Computed values

Crystal; Symmetry; Functional; Atomic volume [A^3/atom]
AlGa₃As₃P; R3m, #160; PET-MAD-S 1.6 (machine-learned potential); 22.2
ordered In₀.₇₅Ga₀.₂₅Sb; Cm, #8; PET-OMat-S (machine-learned potential); 34.9
LuAl3; P63/mmc; DFT (PBEsol); 18.1
CdGeBr₆; R3, #146; r2SCAN+D3(BJ); 29.5